[DFT (r2SCAN)] BiLaNi (F-43m, No. 216): mean longitudinal polar phonon = 16 meV
[DFT (r2SCAN)] Cs2Al2As2O7 (Imm2): highest phonon frequency = 965 cm-1, highest longitudinal phonon frequency at gamma = 965 cm-1, mean phonon frequency = 360 cm-1, Debye temperature of the mean phonon frequency = 691 K, widest phonon gap = 52 cm-1, zero point energy = 67.0 meV/atom
[hybrid DFT (HSE06)] cubic antiperovskite Ca3OSn: electronic permittivity = 14.1, refractive index = 3.76, birefringence = 0.000, reflectance below the gap = 0.336, electronic polarisability = 21.7 Å³ per formula unit
[HSE06 with spin–orbit coupling] ilmenite-type O3SnTi (R-3, No. 148), conduction electrons: Seebeck coefficient at 300 K (doping 1e+18 per cm³) = -742 μV/K, Seebeck coefficient at 300 K (doping 1e+19 per cm³) = -543 μV/K, Seebeck coefficient at 300 K (doping 1e+20 per cm³) = -345 μV/K, Seebeck coefficient at 300 K (doping 1e+21 per cm³) = -145 μV/K